{"formula": "Sc3Rh4Cu", "sg": "R-3m", "xc": "rev-vdW-DF2", "calculated band gap [eV]": 0.0}
{"formula": "CrSi2-type NbGe2(0001) surface", "case": "6.8 Å film", "xc": "DFT (PBEsol)", "work function [eV]": 4.2}
{"formula": "intermetallic Y4AuCu2Zn", "sg": "R-3m", "xc": "HSEsol", "density of states within about 0.4 eV of the Fermi level [states/eV per atom]": 0.554}
{"formula": "C40 TaSi2", "sg": "P6422", "case": "Au substitutional on Ta (Au_{Ta}), 16.7% Au", "xc": "DFT (PBEsol)", "density of states within about 0.4 eV of the Fermi level [states/eV per atom]": 0.303}